{"compound": "MgAl2Se4", "space_group": "R-3m", "system": "sheet, 1 layer", "method": "HSE06+D3", "electron affinity [eV]": 3.17}
{"compound": "ordered In0.25Ga0.75P0.5As0.5", "space_group": "#8", "system": "(010) surface plane, 8.0 Å film", "method": "HSE06@PBE", "electron affinity [eV]": 3.73}